DFT results

Calculations on a surface Al atom (bonded to 5 O, and to O of the adsorbate; 1.9 Å below the adsorbate-free surface's top heavy atom) beside intact adsorbed tBuOH on amorphous Al2O3 bearing 7.2 OH groups per square nanometer (adsorbate coverage of 0.90 per nm²) with PBEsol ΔSCF on r2SCAN+rVV10 geometries (remark: one small patch, and a learned potential made the glass; the surface is metastable, as it has a lower form; its calibration, in a metal, may not carry over) yield an Al 2p3/2 core-level binding energy (CLBE, from the surface's pre-adsorption vacuum level, aligned to one measured peak) of 79.68 eV.
Calculations on the gas-phase reaction Zr(N(CH3)2)3Cp → ZrH(N(CH3)2)2Cp + CH3NCH2 with r2SCAN+rVV10//PBE0-D3(BJ) (remark: not checked against measurements) yield a 298 K enthalpy of reaction of 185.9 kJ/mol.
With ωB97M-V/SMD//B3LYP-D4, we obtain for the fifth transition state in the aqueous cleavage of the Si-O bond of Si(NH2)2(OH)-OSiH3 (a cluster model of silicon oxynitride) by HF (3 further explicit waters, etchant at 1 mol/L, associative path; at this point: Si-O breaks) a Si–O(leaving group) Wiberg bond index of 0.08, a net atomic charge of the silicon centre from intrinsic atomic orbitals of 1.90 e and an IAO partial charge of the leaving oxygen atom of -1.05 e.
Calculations on the adsorbed product of the step N-ZrCl3* + NH3 → N-ZrCl2(NH2)* + HCl (earlier: ZrCl4 binds at N-H and loses Cl as HCl) on NH2/NH-terminated β-Si3N4(0001) with 6.0 NH2 nm⁻² and 6.0 NH nm⁻² (adsorbate coverage of 0.67 per nm²) with r2SCAN on r2SCAN+rVV10 geometries (remark: the product may have lower forms) yield an adsorbate-induced vacuum level shift relative to the adsorbate-free surface of 1.32 eV.
Calculations on the reaction [C4H9S]* + Hf(NMe2)4 → NMe2* + [C4H9S]Hf(NMe2)3 (Hf(NMe2)4 = tetrakis(dimethylamido)hafnium) at a full inhibitor layer of butanethiol (bound by BuSH + OH* → C4H9S* + H2O; 3.3 per nm²) on amorphous HfO2 surface bearing 6.7 OH groups per nm² (1.19 nm² supercell, gas pressure 10 Pa) with transition-state theory on r2SCAN+rVV10 (remark: not checked against measurements; from a constrained structure, not a true saddle; one patch of a glass that a learned potential made; with estimated vibrations) yield a log10 of the net turnover frequency in s⁻¹ at 150 °C, neglecting competing reactions of -10.7, a log10 of the net turnover frequency in s⁻¹ at 250 °C, neglecting competing reactions of -10.1 and a log10 of the net turnover frequency in s⁻¹ at 350 °C, neglecting competing reactions of -9.7.
Calculations on the reaction Ta(CH3)3Cl2* → Ta(CH2)(CH3)2Cl2* + H* on N-terminated ε-TaN(10-11) with r2SCAN+rVV10//rev-vdW-DF2 (remark: the same calculation in rev-vdW-DF2 missed its lab check; it probably has a faster way to split) yield a forward activation barrier from the adsorbed reactant of 0.41 eV and an energy of the activated complex relative to the reactant in the gas phase of -3.39 eV.
Calculations on Al(iPr-amd)(CH3)2 adsorbed on Cu(111) (iPr-amd: N,N'-diisopropylacetamidinate) with optB88-vdW//rev-vdW-DF2 (remark: the same calculation in rev-vdW-DF2 missed its lab check) yield a surface binding energy of the adsorbate, Eb (negative if bound) of -1.18 eV and a ΔEf [Al(s), CH4(g), NH3(g), H2(g) reference] of 5.18 eV.
With DFT (r2SCAN), we obtain for an O atom (bonded to 1 In, 1 Ga and 1 Zn; 3.77 Å from the defect) at interstitial H (charge -1; as H on metal; nearest metals Zn at 1.6 Å, Ga at 2.0 Å, Zn at 2.2 Å, Zn at 2.8 Å and Ga at 2.9 Å) in a-InGaZnO4 model prepared by cooling at 3 K/ps (remark: not checked against measurements; a learned potential made the glass; usually not the lowest form at this charge; without the cell's charged background, about 0.2 eV higher per unit of positive charge; with the core hole its sign may differ) an initial-state contribution to the O 1s binding energy shift from the average over O atoms in the defect-free film of -0.38 eV and an initial-state oxygen 1s core-electron binding energy minus that of the same atom without the defect of 0.01 eV.
Calculations on the reaction C6H6* → cyclo[CCHCHCHCHCH]* + H* on Si-terminated C54-TiSi2(111) precovered with 18.4 Si per nm² (in-plane cell area 1.36 nm²) with optB88-vdW//rev-vdW-DF2 (remark: the same calculation in rev-vdW-DF2 missed its lab check on clean surfaces' barriers; the surface itself rearranges; the layer rearranges into a lower form than its reference; an adsorbed state may be short-lived; the layer is metastable; only an estimate, as no saddle converged) yield a forward activation barrier from the adsorbed reactant of 0.61 eV and a reverse Ea relative to isolated adsorbed products of 2.49 eV.
With LAK on r2SCAN geometries, we obtain for an In atom (neighbours O at 2.05, 2.15, 2.15, 2.26, 2.31 and 2.36 Å; nearest metal Zn at 3.02 Å; 5.19 Å from the defect) at an O vacancy (charge +1; the missing O was bonded to 1 In and 2 Zn; nearest metals Zn at 1.9 Å, In at 2.0 Å, Zn at 2.4 Å, Zn at 2.8 Å and In at 3.4 Å) in amorphous In-Ga-Zn-O (In:Ga:Zn = 1:1:2) (remark: a learned potential made the glass; this form is never the stable one in HSE06) a s-orbital spin population in the atom's PAW sphere of 0.004 electrons, a p-orbital spin population in the atom's PAW sphere of 0.002 electrons and a d-projected spin population within the atomic PAW sphere of 0.000 electrons.
Calculations on the etch step (*Ge)2(*GeCl)SiCl + HCl(g) → (*Ge)2SiCl2 + *GeHCl (HCl breaking the Si-Ge dimer bond; Ge in place of three of the site's Si neighbours) on mono-Cl-terminated Si(100)-(2×1) (one Cl bonded to each dimer atom) (surface area of 1.18 nm² per cell) with ωB97M-V//r2SCAN+rVV10 (remark: not checked against measurements) yield a ΔE_ads before reaction (negative if bound) of -0.17 eV and a reaction energy from the separated reactants to the product of 0.01 eV.
With HSE06 on r2SCAN geometries, we obtain for an O atom (bonded to 2 In, 1 Ga and 1 Zn; 2.58 Å from the defect) at an O vacancy holding two H (charge 0; as two H on metals; the missing O was bonded to 1 In, 1 Ga and 2 Zn; nearest metals Zn at 2.0 Å, Zn at 2.0 Å, Ga at 2.5 Å, In at 2.8 Å and Zn at 3.1 Å) in amorphous In-Ga-Zn-O (In:Ga:Zn = 2:1:2) (remark: such values missed their lab check; a learned potential made the glass; includes a lasting rearrangement of the glass) a NQCC C_Q for ¹⁷O of 2.84 MHz.
Calculations on a Zn atom (bonded to 4 O; 2.64 Å from the defect) at an O vacancy holding two H (charge +2; as one H on metal and a hydroxyl; the missing O was bonded to 4 Zn; nearest metals Zn at 2.0 Å, Zn at 2.3 Å, Zn at 2.3 Å, Zn at 2.3 Å and Zn at 3.5 Å) in amorphous In-Ga-Zn oxide (In:Ga:Zn = 1:1:4) with DFT (r2SCAN) (remark: not checked against measurements; a learned potential made the glass; without the cell's charged background, about 0.2 eV higher per unit of positive charge; with the core hole its sign may differ) yield an initial-state contribution to the Zn 1s binding energy shift from the average over Zn atoms in the defect-free film of -0.27 eV and an initial-state zinc 1s core-electron binding energy minus that of the same atom without the defect of -0.03 eV.
Calculations on gaseous Mg(allyl)⁺ (singlet, cation of: (allyl)magnesium) with B2GP-PLYP-D3(BJ)//ωB97X-D3(BJ) yield a S–T gap E_triplet − E_singlet (without ZPVE) of 0.40 eV.
Calculations on an O atom (bonded to 2 In and 2 Zn; to 1 In and 2 Zn without the defect; 3.07 Å from the defect) at interstitial H (charge -1; as H on metal; nearest metals Zn at 1.6 Å, Zn at 1.7 Å, In at 2.9 Å, In at 3.1 Å and Zn at 3.3 Å) in amorphous In-Ga-Zn-O (In:Ga:Zn = 2:1:3) with DFT (r2SCAN) (remark: not checked against measurements; a learned potential made the glass; usually not the lowest form at this charge; without the cell's charged background, about 0.2 eV higher per unit of positive charge; with the core hole its sign may differ) yield an initial-state contribution to the O 1s binding energy shift from the average over O atoms in the defect-free film of -0.02 eV and an initial-state oxygen 1s core-electron binding energy minus that of the same atom without the defect of -0.14 eV.
Calculations on an O atom (neighbours Ga at 1.89 Å (which has 4 O), Ga at 1.95 Å (4 O), Ga at 1.99 Å (5 O); H at 1.54 Å; 1.54 Å from the defect) with the most spin in its sphere at interstitial H (charge 0; as H on metal; nearest metals Ga at 1.8 Å, Ga at 1.9 Å, Ga at 2.4 Å, Ga at 2.9 Å and Ga at 3.0 Å) in a-Ga2O3 with LAK on r2SCAN geometries (remark: a learned potential made the glass; the structure isn't a minimum in HSE06; this form is never the stable one in HSE06) yield a s-orbital spin population in the atom's PAW sphere of 0.019 electrons and a p-orbital spin population in the atom's PAW sphere of 0.225 electrons.